Computed values

1. TiNbWZn (P4mm): r2SCAN abs(CQ) for Nb 32.8 MHz, highest-frequency Nb NQR line 5.46 MHz, electric field gradient Vzz at W 11.4 ×10²¹ V/m², tungsten electric field gradient (EFG) asymmetry parameter 0.00, electric field gradient Vzz at Zn -2.24 ×10²¹ V/m², zinc electric field gradient (EFG) asymmetry parameter 0.00
2. Ti2Cu3Al (P6_3/mmc): r2SCAN CIELAB lightness L* 80, color coordinate a* -2, b* value 2, chroma C* 3
3. ZnPtTeO6 (P-31c): HSE06 calculated Eg (direct) 3.79 eV, calculated Eg^SOC 3.28 eV, calculated lowest direct energy gap with spin–orbit effects 3.66 eV
4. Y2Ru2Zn2C (C2/m): r2SCAN formation energy per atom -0.41 eV/atom
5. Ru4Pt3 (I4/mmm): r2SCAN formation energy per atom -0.03 eV/atom
6. YMg2Au2Ga2 (R-3m): r2SCAN DOS at the Fermi level 0.51 per eV per atom
7. Sc2CuAg (Fm-3m): r2SCAN cell volume per atom 18.5 Å³ per atom
8. Eu3SnI8 (R-3m): r²SCAN+rVV10 shifted to the HSE06 gap refractive index at 589 nm (E ⊥ c) 2.19, c-axis refractive index at 589 nm 2.08
9. Sr3Ga3Al8 (Immm): r2SCAN small-sphere absorption in water over the 400–700 nm range 11 μm²/μm³, small-sphere absorption in water over the 700–1350 nm range 4.8 μm²/μm³
10. Y2ZnS (Cmcm): r2SCAN CIELAB lightness L* 79, color coordinate a* 0.00, b* value 28, chroma C* 28
11. Ga(SeH)Se (Pna2_1): r²SCAN shifted to the HSE06 gap n(0) 2.33, optical permittivity ε_opt 5.44, refractive index at 589 nm 2.48, birefringence Δn at long wavelengths 0.038, optical birefringence at 589 nm 0.021, νd 11
12. GaSbS3 (Pnma): r²SCAN+rVV10 3p-projected electron count per S site in the occupied bands 4.6, normalized first moment of the occupied S 3p projected density of states about the VBM -2.54 eV
13. Pb2HfO6 (P42/mnm): r2SCAN distance to the convex hull 38 meV atom⁻¹, crystal binding energy relative to isolated atoms 5.10 eV/atom, density ρ 9.38 g/cm3, formation energy E_f calculated with spin–orbit coupling (SOC) -1.813 eV/atom
14. Ag2HgSiSeS3 (Cm): r2SCAN effective hole mass parallel to b 0.55 mₑ, hole effective mass at 5° from the a axis 1.1 mₑ, effective hole mass along a direction tilted 5° from the normal to the a–b plane 7.2 mₑ
15. La5CrPb3 (P-62m): r2SCAN mean Bader atomic volume of lanthanum 27.2 Å^3, mean Bader atomic volume of chromium 27.5 Å^3, mean Bader atomic volume of lead 43.1 Å^3
16. Sr2Pd4GeSi3 (P-4m2): r2SCAN reflectivity at 450 nm 54 %, reflectivity at 550 nm 67 %, reflectivity at 633 nm 72 %, reflectivity at 650 nm 73 %